Calculated properties

Cs2UMo3O12 (P2/c) was studied in r2SCAN+U, where its calculated band gap equals 0.75 eV.